First-principles data

SrSnO2S (space group P4/mmm, No. 123), 3 GPa by GGA-PBEsol → average volume per atom 16.5 Å³/atom